Computed values

crystal & case & theory & remark & result \\
\hline
a-In–Ga–Zn–O with cation ratio In:Ga:Zn = 1:1:2 & O atom (bonded to 2 Ga and 1 Zn; 2.03 Å from the defect) at an O vacancy with one H 3.1 Å away (charge -1; as H on metal; the missing O was bonded to 2 Ga and 1 Zn; the metals nearest to the vacant site are In at 1.8 Å, Zn at 2.1 Å, Ga at 2.7 Å, In at 3.0 Å and Ga at 3.1 Å) & r2SCAN & such values missed their lab check; a learned potential made the glass; it may ionize in a larger cell; metals trap two of the electrons, and in HSE06 such forms are almost never as stable as charge +1 & quadrupole coupling C_Q of ¹⁷O 4.01 MHz; field-gradient asymmetry η 0.62 \\
a-In–Ga–Zn–O with cation ratio In:Ga:Zn = 1:4:1 & O atom (bonded to 1 In, 1 Ga and 1 Zn; 1.77 Å from the defect) at interstitial H (charge -1; as a hydroxyl; nearest metals Ga at 2.3 Å, Zn at 2.6 Å, Ga at 2.6 Å, In at 2.8 Å and Zn at 2.9 Å) & LAK on r2SCAN geometries & such values missed their lab check; a learned potential made the glass; metals trap two of the electrons, and in HSE06 such forms are almost never as stable as charge +1; includes a lasting rearrangement of the glass & quadrupole coupling C_Q of ¹⁷O -3.21 MHz \\
a-In–Ga–Zn–O with cation ratio In:Ga:Zn = 2:1:3 & O atom (bonded to 2 In and 2 Zn; 2.72 Å from the defect) at an O vacancy holding one H (charge -1; as H on metal; the missing O was bonded to 3 In and 1 Zn; nearest metals In at 2.0 Å, Zn at 2.4 Å, In at 2.4 Å, In at 2.5 Å and Zn at 2.9 Å) & LAK on r2SCAN geometries & such values missed their lab check; a learned potential made the glass; metals trap two of the electrons, and in HSE06 such forms are almost never as stable as charge +1; includes a lasting rearrangement of the glass & quadrupole coupling C_Q of ¹⁷O 2.60 MHz \\
amorphous form of In$_2$O$_3$ & O atom (bonded to 4 In at 2.12 to 2.28 Å) (the lower in coupling of 2 such), defect-free, melt-quenched sample 7 & LAK on r2SCAN geometries & such values missed their lab check; a learned potential made the glass & quadrupole coupling C_Q of ¹⁷O 1.44 MHz \\
a-In–Ga–Zn–O with cation ratio In:Ga:Zn = 3:1:1 & O atom (bonded to 3 In and 1 Zn; 3.02 Å from the defect) at an O vacancy (charge 0; the missing O was bonded to 3 In and 1 Zn; nearest metals In at 1.8 Å, In at 2.1 Å, Zn at 2.4 Å, In at 2.4 Å and Ga at 2.9 Å) & HSE06 on r2SCAN geometries & such values missed their lab check; a learned potential made the glass & quadrupole coupling C_Q of ¹⁷O 3.23 MHz \\
a-In–Ga–Zn–O with cation ratio In:Ga:Zn = 1:3:6 & O atom (bonded to 2 In and 2 Zn; 2.81 Å from the defect) at an O vacancy holding one H (charge +1; as H on metal; the missing O was bonded to 3 In and 1 Zn; nearest metals In at 2.2 Å, In at 2.5 Å, Zn at 2.5 Å, In at 2.5 Å and In at 3.0 Å) & LAK on r2SCAN geometries & such values missed their lab check; a learned potential made the glass & quadrupole coupling C_Q of ¹⁷O 3.33 MHz \\
amorphous Ga2O3 & O atom (bonded to 3 Ga; 3.27 Å from the defect) at an O vacancy holding one H (charge +1; as H on metal; the missing O was bonded to 3 Ga; nearest metals Ga at 1.8 Å, Ga at 2.1 Å, Ga at 2.4 Å, Ga at 3.2 Å and Ga at 3.5 Å) & LAK on r2SCAN geometries & such values missed their lab check; a learned potential made the glass & quadrupole coupling C_Q of ¹⁷O 6.02 MHz \\
amorphous indium-gallium oxide (3:1 In:Ga) & O atom (bonded to 3 In; 2.57 Å from the defect) at an O vacancy holding two H (charge +2; as one H on metal and a hydroxyl; the missing O was bonded to 2 In and 2 Ga; nearest metals Ga at 1.8 Å, In at 2.4 Å, Ga at 2.4 Å, In at 2.4 Å and Ga at 3.4 Å) & LAK on r2SCAN geometries & such values missed their lab check; a learned potential made the glass & quadrupole coupling C_Q of ¹⁷O 4.23 MHz \\
amorphous gallium-zinc oxide (5:1 Ga:Zn) & O atom (bonded to 2 Ga and 1 Zn; 2.93 Å from the defect) (the higher in coupling of 2 such) at an O vacancy with one H 2.4 Å away (charge -1; as H on metal; the missing O was bonded to 3 Ga; the metals nearest to the vacant site are Ga at 1.5 Å, Ga at 1.7 Å, Ga at 2.1 Å, Ga at 3.1 Å and Zn at 3.4 Å) & LAK on r2SCAN geometries & such values missed their lab check; a learned potential made the glass; metals trap two of the electrons & quadrupole coupling C_Q of ¹⁷O 5.72 MHz \\
amorphous indium-zinc oxide (1:5 In:Zn) & O atom (bonded to 2 In and 1 Zn; 3.83 Å from the defect) at interstitial H (charge -1; as H on metal; nearest metals In at 1.8 Å, Zn at 2.7 Å, In at 2.8 Å, Zn at 2.9 Å and Zn at 2.9 Å) & LAK on r2SCAN geometries & such values missed their lab check; a learned potential made the glass; usually not the lowest form at this charge; includes a lasting rearrangement of the glass & quadrupole coupling C_Q of ¹⁷O 4.34 MHz \\
amorphous In-Ga-Zn oxide (In:Ga:Zn = 1:2:1) & O atom (bonded to 1 In and 2 Ga; 3.04 Å from the defect) at an O vacancy holding one H (charge +1; as H on metal; the missing O was bonded to 2 In and 1 Ga; nearest metals Ga at 1.9 Å, In at 2.3 Å, In at 2.3 Å, Zn at 3.0 Å and In at 3.7 Å) & LAK on r2SCAN geometries & such values missed their lab check; a learned potential made the glass & quadrupole coupling C_Q of ¹⁷O 5.42 MHz \\
amorphous indium-gallium oxide (2:1 In:Ga) & O atom (bonded to 4 In; 2.61 Å from the defect) at an O vacancy with one H 4.3 Å away (charge -1; as H on metal; the missing O was bonded to 2 In and 1 Ga; the metals nearest to the vacant site are In at 1.8 Å, In at 2.0 Å, In at 2.2 Å, In at 2.3 Å and In at 3.8 Å) & LAK on r2SCAN geometries & such values missed their lab check; a learned potential made the glass; it may ionize in a larger cell; metals trap two of the electrons, and in HSE06 such forms are almost never as stable as charge +1 & quadrupole coupling C_Q of ¹⁷O 2.93 MHz \\
amorphous indium-gallium oxide (1:5 In:Ga) & O atom (bonded to 2 In and 1 Ga at 1.82 to 2.13 Å), defect-free, melt-quenched sample 7 & r2SCAN with semicore states & such values missed their lab check; a learned potential made the glass & quadrupole coupling C_Q of ¹⁷O 5.03 MHz \\
amorphous InGaZnO$_4$ with a low mass density of 5.24 g cm⁻³ & O atom (bonded to 2 In and 1 Ga; 3.35 Å from the defect) at an O vacancy holding two H (charge 0; as two H on metals; the missing O was bonded to 1 In, 1 Ga and 1 Zn; nearest metals Ga at 1.7 Å, Zn at 2.0 Å, In at 2.6 Å, Zn at 3.0 Å and In at 3.6 Å) & HSE06 on r2SCAN geometries & such values missed their lab check; a learned potential made the glass; includes a lasting rearrangement of the glass & quadrupole coupling C_Q of ¹⁷O 4.73 MHz \\
amorphous gallium-zinc oxide (2:1 Ga:Zn) & O atom (bonded to 2 Ga and 1 Zn; 3.24 Å from the defect) at interstitial H (charge +1; as a hydroxyl; nearest metals Ga at 2.4 Å, Zn at 2.5 Å, Zn at 2.6 Å, Ga at 2.8 Å and Ga at 3.1 Å) & r2SCAN & such values missed their lab check; a learned potential made the glass & quadrupole coupling C_Q of ¹⁷O 5.02 MHz; field-gradient asymmetry η 0.28 \\
amorphous gallium-zinc oxide (1:2 Ga:Zn) & O atom (bonded to 1 Ga and 3 Zn; 3.49 Å from the defect) at an O vacancy (charge +2; the missing O was bonded to 2 Ga and 1 Zn; nearest metals Zn at 2.8 Å, Ga at 2.9 Å, Ga at 3.0 Å, Zn at 3.0 Å and Ga at 3.3 Å) & r2SCAN & such values missed their lab check; a learned potential made the glass; includes a lasting rearrangement of the glass & quadrupole coupling C_Q of ¹⁷O 2.20 MHz; field-gradient asymmetry η 0.68 \\